Within RPBE, Li3DyPd8Sn4 (space group No. 123) is found to have a ΔE_CO* (RPBE) of -0.88 eV.
Within DFT-r2SCAN, LuPtIn (space group No. 189) is found to have a volume of 20.8 Å³ per atom.